Within HSE06, Zn₂Cu₂AgAu₂ (C2/m) (remark: doubtful: it includes the strain energy of another functional's geometry) is found to have an E_form of -0.11 eV per atom.